First-principles data

Cu3WSe5 (P-3) was studied in r2SCAN+rVV10, where its E_f equals -0.32 eV/atom. InTaO2 (No. 14) was studied in r²SCAN, where its E_f equals -2.09 eV/atom.